Task: estimate the r2SCAN on HSE06 geometries result for the Be–vacancy complex (Be<sub>Ga</sub>–Va<sub>Ga</sub>) in wurtzite GaN (space group P6<sub>3</sub>mc) (charge -2, spin 1, about C1 symmetry, nucleus: Ga with 4 N at 1.93 to 1.97 Å, 1.93 Å from the atom with the most spin).
Answer: quadrupole coupling eQVzz/h of ⁶⁹Ga -11.8 MHz and net spin on the atom (in its Voronoi cell) -0.004 electrons